First-principles data

Calculations on HF-induced Si–Cl bond rupture in SiCl(OH)$_2$-Cl in aqueous media (associative pathway, 3 additional explicit waters, etchant concentration 1 mol/L) with DLPNO-CCSD(T)/CBS//B3LYP-D4 plus ωB97M-V/SMD solvation (remark: this method missed its lab check) yield a largest free energy barrier at 25 °C measured from the reactants or any preceding minimum of 54.2 kJ/mol and a log₁₀(k$_{TST}$/s⁻¹) per bond (25 °C, [etchant] = 1 M) of 3.3.

With r²SCAN with semicore states, we obtain for a Ga atom (bonded to 5 O at 1.92 to 2.06 Å) in amorphous In-Ga-Zn oxide (In:Ga:Zn = 3:1:1) (defect-free, quenched sample 2) (remark: such values missed their lab check; a learned potential made the glass) a nuclear quadrupole coupling constant C_Q of ⁷¹Ga of 10.6 MHz.

Calculations on a substitutional S impurity at the O site in monoclinic hafnium dioxide (oxygen site having 3 hafnium neighbours, mean distance 2.08 Å, excess of spin-up over spin-down worth 1 μB at charge +1 and 0 μB at charge 0) with HISS (remark: it has rearranged away from the named sites; one charge is never the lowest (negative U); this method missed its lab check) yield an ε(1+/0) − E$_v$ of 2.01 eV and an E$_c$ − ε(1+/0) of 4.56 eV.

Calculations on an isolated slab with 5 metal-atom layers built from bulk ferroelectric Pca21 Hf$_{0.5}$Zr$_{0.5}$O$_2$ in the (111) orientation (polar axis: c, ordering: alternate Hf and Zr planes, cell area: 45 Å², adsorbed per face: 3 H$_2$O/cell, positive-to-negative face transfer: 1 H⁺/cell) with r²SCAN+rVV10 (remark: not checked against measurements) yield an average nearest-neighbour bond length in cation plane 1 starting from the polarisation's positive face of 2.139 Å, an average nearest-neighbour bond length in cation plane 2 starting from the polarisation's positive face of 2.136 Å, an average nearest-neighbour bond length in cation plane 3 starting from the polarisation's positive face of 2.139 Å, an average nearest-neighbour bond length in cation plane 4 starting from the polarisation's positive face of 2.138 Å and an average nearest-neighbour bond length in cation plane 5 starting from the polarisation's positive face of 2.140 Å.

Calculations on tetragonal tungsten silicide (I4/mmm) with rev-vdW-DF2 yield a minimum Si-Si distance of 2.595 Å, a minimum Si-W distance of 2.624 Å and a minimum W-W distance of 3.226 Å.

With transition-state theory on rev-vdW-DF2//r²SCAN+rVV10, we obtain for the reaction O-H* + MoO2Cl2 → O-MoO2Cl* + HCl at a full inhibitor layer of isopropanol (bound by iPrOH + OH* → C3H7O* + H2O; 3.6 per nm²), less one molecule per cell, on amorphous Al$_2$O$_3$ surface bearing 7.2 OH groups per nm² (at a gas pressure of 10 Pa, in a 1.11 nm² simulation cell) (remark: not checked against measurements; one patch of a glass that a learned potential made; the slab has a lower form; with estimated vibrations) a log10 of the rate constant from the adsorbed state in s⁻¹ at 400 °C of 5.4.

Calculations on the reaction H2* → 2 H* on Mo(110) precovered with 4.5 N(CH3)2 per nm² (1.12 nm² cell) with harmonic transition-state theory on RPBE//rev-vdW-DF2 (remark: the layer rearranges into a higher form than its reference, and a lower one may exist; no saddle, as the path falls straight to the products) yield a log10 of the reverse rate constant in s⁻¹ at 300 °C, per site at unit coverages of 2.4 and a log10(s$_r$) at 300 °C, with s$_r$ the reactive sticking coefficient without blocking by the layer of -3.9.

With r²SCAN+rVV10, we obtain for SiH$_4$ adsorbed on the α-cristobalite SiO$_2$ (101) surface (4.9 single silanols nm⁻²) (molecular adsorption, coverage 0.61 nm⁻²) (remark: this method missed its lab check) an adsorption energy, negative when adsorption is favourable of -0.22 eV.

Calculations on V_O near the a-HfO$_2$/a-InGaZnO$_4$ interface (1.5 Å into the amorphous HfO2 from interface 2, total charge 0, reaction: the O vacancy + H2 → 2 H on its cations) with RPBE (remark: one path at one site in one model; the reactants have a lower arrangement; not checked against measurements) yield an energy of the reaction-path starting point relative to the neutral site and H$_2$ at infinite separation of 1.17 eV.

Calculations on the reaction C6H5S* + H* → PhSH at a full inhibitor layer of benzenethiol (bound by PhSH + NH2* → C6H5S* + NH3; 3.4 per nm²) on a-Si$_3$N$_4$ with 4.3 NH$_2$/nm² and 4.3 NH/nm² (slab cell with a surface area of 1.16 nm²) with transition-state theory on ωB97M-V//r²SCAN+rVV10 (remark: r2SCAN+rVV10 missed its lab check on layers' densities and losses; from a constrained structure, not a true saddle; its edge-sharing tetrahedra may be unusually reactive; one patch of a glass that a learned potential made; the loss may only thin the layer; the slab has a lower form; with estimated vibrations) yield a log₁₀ of the net reaction rate per surface site (s⁻¹) at 150 °C, side reactions ignored of -26.4, a log₁₀ of the net reaction rate per surface site (s⁻¹) at 250 °C, side reactions ignored of -17.8, a log₁₀ of the net reaction rate per surface site (s⁻¹) at 350 °C, side reactions ignored of -12.0 and a log₁₀ of the net reaction rate per surface site (s⁻¹) at 450 °C, side reactions ignored of -7.9.

With HSE06, we obtain for defect complex of an oxygen vacancy and an added selenium atom near the a-SiO$_2$/a-InGaZnO$_4$ heterointerface (model 2) (0.5 angstroms inside the InGaZnO$_4$ (amorphous) from interface 1) (remark: one site in one model; the glass itself may hold the carrier; includes a wider rearrangement of the stack; this method missed its lab check) a Fermi level above the amorphous InGaZnO$_4$ VBM at which charge states +2 and 0 have equal formation energy of 1.66 eV.

With HSE06, we obtain for a near-interface Si dangling-bond defect backed by one N and two C at nitrided SiO$_2$ on 4H-SiC(11$\bar{2}$0) (distance 0.7 Å from interface 2 into 4H-SiC) (remark: one site in one model) a total spin moment in charge state 0 of 1 μB, a nearest-neighbour distance of the Si atom (Si–N), q = 0 of 1.78 Å, a q$_{IAO}$(Si), charge state 0 of 0.86 e and a Hirshfeld spin population of the most spin-polarized atom, Si, charge state 0 of 0.60 μB.

Calculations on the gas-phase reaction PH2(SiMe3) → PH2 + SiMe3 with ωB97M(2)//PBE0-D3(BJ) yield an enthalpy of bond dissociation at 298 K of 319.5 kJ/mol.

Calculations on outward hopping of atomic B at the Ta(110) facet (1.6 B/nm², most stable site at 2.15–4.3 Å depth → most stable site at depth ≤ 2.15 Å) with BEEF-vdW on rescaled rev-vdW-DF2 geometries (remark: not checked against measurements) yield a zero-point-exclusive overall barrier height of 1.36 eV.

With r²SCAN + transition-state theory, we obtain for oxygen vacancy in amorphous In–Ga–O (In:Ga = 1:1) (simulation cell of 180 atoms, sample ID 5) (remark: a learned potential made the glass; not checked against measurements) an effective activation energy of defect diffusion, charge state +2, 100 to 400 °C of 1.06 eV and a log10 of the frequency factor D$_0$ for diffusion in cm²/s, charge +2, 100–400 °C of -2.1.

With LDA, we obtain for polar orthorhombic (Pca2_1) Hf$_{0.5}$Zr$_{0.5}$O$_2$, Y on 6.25% of cation sites, compensating O vacancies on 1.56% of O sites, uncompensated O vacancies on 1.56% of O sites (σ = 0, Hf$_{15}$Zr$_{15}$Y$_2$O$_{62}$ SQS (one configuration), monodomain, direction 1 = longest axis, direction 3 = +P defined from the fluorite structure) (remark: not checked against measurements) a stiffness matrix element C11 of 385 GPa, a stiffness matrix element C22 of 382 GPa, a stiffness matrix element C33 of 365 GPa, a stiffness matrix element C23 of 132 GPa, a stiffness matrix element C13 of 131 GPa and a stiffness matrix element C12 of 163 GPa.

With LDA on r²SCAN+rVV10 geometries, we obtain for (0001)-oriented wurtzite Al$_{0.67}$Sc$_{0.33}$N between shorted (001)-oriented aluminum electrodes (t$_{FE}$ = 8 cation layers, ordered alloy (minority-cation zigzag chains), Al (fcc) strained to the FE, abrupt interfaces, single domain) (remark: the same calculation in r2SCAN+rVV10 missed its lab check; an electrode reconstructed; includes any change in the interface's bonding) a Φ$_n$(P away from electrode) − Φ$_n$(P toward electrode) of -0.53 eV.

Calculations on the splitting of C$_2$H$_5$* into CH$_3$* and CH$_2$* on the C54-TiSi$_2$(111) surface with silicon as the outermost layer with rev-vdW-DF2 yield a r‡(C–C), breaking bond of 2.15 Å, a modulus of the imaginary harmonic frequency of the transition structure on a rigid slab of 582 1/cm, a transition-state net Bader charge of the adsorbate of -0.96 e and a ZPE correction to the forward barrier of -0.12 eV.

Calculations on one Mo atom on free-standing monolayer graphene with a pore from four removed atoms (one C and its three nearest neighbours) edged by 6 atoms each bearing one H with r²SCAN+rVV10 (remark: not checked against measurements; may not be converged; leaving the opening costs more) yield a barrier to cross the sheet from its landing position of 0.31 eV.

With a collision-limit estimate on r²SCAN-D4//PBE0-D3(BJ), we obtain for the gas-phase reaction Cd(OH)2 → Cd(OH) + OH (remark: not checked against measurements) an upper bound on log10(k∞/s⁻¹) at 200 °C of -18.8, an upper bound on log10(k∞/s⁻¹) at 300 °C of -12.5 and an upper bound on log10(k∞/s⁻¹) at 400 °C of -8.1.

Calculations on antipolar orthorhombic (Pbca) ZrO2 with Ge on 6.25% of the cation sites (clamped to the polar phase's (111) plane at 0% biaxial strain, in its own lowest orientation, one quasi-random Zr30Ge2O64 cell) with HSE06 on r²SCAN+rVV10 geometries (remark: not checked against measurements) yield a calculated band gap (counting any defect levels) of 4.89 eV.

With detailed balance with unit sticking on optB88-vdW//rev-vdW-DF2, we obtain for CH3C(CH3)O adsorbed on W(110) (remark: the same calculation in rev-vdW-DF2 missed its lab check on binding energies) a log10 of the thermal desorption rate constant k$_{des}$ in s⁻¹ at 200 °C of -2.3, a log10 of the thermal desorption rate constant k$_{des}$ in s⁻¹ at 300 °C of 1.3 and a log10 of the thermal desorption rate constant k$_{des}$ in s⁻¹ at 400 °C of 3.8.

With HSE06//r²SCAN+rVV10, we obtain for Si(110) bearing one H per top Si atom, following adsorption of 4.8 HF per nm² (A = 1.25 nm² per surface cell) (remark: a rebuilt layer, which a real surface needn't reach; r2SCAN+rVV10 missed its lab check on level shifts) a shift of the vacuum level from the unmodified surface, relative to the potential deep in the slab of 0.66 eV.

With PBEsol + Boltzmann transport with a constant relaxation time, we obtain for CoLuC$_2$ (Amm2) (r²SCAN geometry, a < b < c setting) (remark: the same calculation in r2SCAN missed its lab check on Hall coefficients for a constant mean free path; a component's sign depends on the scattering that is assumed; so anisotropic that a polycrystal's value can lie far from the mean) an ordinary low-field Hall coefficient R$_H$ for B ∥ a at 295 K (negative for electrons) of 6.15 ×10⁻¹⁰ m³/C, a low-field Hall coefficient R$_0$ for H ∥ b at T = 295 K of -0.228 ×10⁻¹⁰ m³/C, a low-field ordinary R$_H$ (295 K, H ∥ c) of -4.38 ×10⁻¹⁰ m³/C and an ordinary ⟨R$_H$⟩ (295 K, B → 0, orientation average) of 0.512 ×10⁻¹⁰ m³/C.